Calculated properties

PBEsol predicts that Zr2CoNi (Amm2) has a density of states within about 0.2 eV of the Fermi level of 0.833 states/eV per atom and a mean Fermi velocity of 3.080 10⁵ m/s.

HSE06 predicts that orthorhombic NiCu3 (#25) (at the lattice parameters of AuCu3) has a density of states within about 0.2 eV of the Fermi level of 0.309 states/eV per atom and a mean Fermi velocity of 8.254 10⁵ m/s.